amorphous SiO₂ with a surface OH concentration of 4.1 per nm², reaction O-H* + O-Ta(NMe2)4* → (O)2Ta(NMe2)3* + HNMe2 (later ligand exchange; following O-H* + Ta(NMe2)5 → O-Ta(NMe2)4* + HNMe2; the grafted Ta is bonded to one O of the surface), 1.45 nm² slab cell; RPBE//r2SCAN+rVV10 (remark: r2SCAN+rVV10 missed its lab check on barriers; one patch of a glass that a learned potential made; the saddle may be that of another motion); activation energy 0.48 eV; reverse reaction barrier relative to the adsorbed product state 1.05 eV; overall kinetic barrier for reaction and desorption (largest cumulative climb between any state and a later one) 0.48 eV
HfSiO₄ (amorphous), reaction Hf-O + H2S → Hf-SH + H-O of one molecule with one Hf-O bond, for cleavage of one 2.09 Å bond selected for a low transition-state energy, where the attacked Hf has 6 O neighbors and the departing O has 3 Hf neighbors, with angles of 97° and 151° to the bond at that O; rev-vdW-DF2 on r2SCAN+rVV10 geometries (remark: barely checked against measurements; a learned potential made the glass; other bonds change too; probably about 0.2 eV too low, to judge by coupled cluster on molecules; the search is unsure in glasses with a metal; the attacked bond doesn't fully break); saddle-point energy (isolated molecule + pristine glass taken as zero) -0.07 eV; E_a (from the molecule's lowest state next to the bond) 0.79 eV
gaseous propionic acid (EtCOOH), O atom (bonded to C), molecule in isolation; CCSD(T) with a fixed core hole on r2SCAN+rVV10 geometries; XPS chemical shift of O 1s vs. O bonded to 2 H in H₂O(g) -1.65 eV
Cu (space group Fm-3m), Co-Mn pair (Co on Cu's site and Mn on Cu's site), 108-site supercell, 2.56 Å apart, on lattice sites 2.53 Å apart, sharing 4 host neighbours, parallel moments; PBEsol on rescaled r2SCAN geometries (remark: the same calculation in r2SCAN missed its lab check on indium's pairs in Cu and Ag); binding energy E_b (positive values indicate an attractive interaction) 0.189 eV